Simulation summary

According to r2SCAN+rVV10, the etch step H(g) → H (on its neighbour Ge), with the surface's Ge-Ge parted (the first reaction of H• near the Ge-Ge back bond of (*Ge)2(*GeH)GeH) on mono-H-terminated Ge(100)-(2×1) (one H bonded to each dimer atom) (cell area 1.28 nm²) has a Ge-H distance of the newly formed bond in the product of 1.56 Å.